Simulation summary

## La2AcPuO8 [P2/m]
r2SCAN+U results
local magnetic moment on Pu: 1.26 μB

## C26H24CoN10O4S4 [P-1]
r2SCAN+rVV10 results
local magnetic moment on Co: 2.58 μB

## CsRbAgF4 [Cmcm]
DFT-r2SCAN results
local magnetic moment on Ag: 0.56 μB

## C14H24Cu2O18 [P-1]
r2SCAN+rVV10 results
local magnetic moment on Cu: 0.72 μB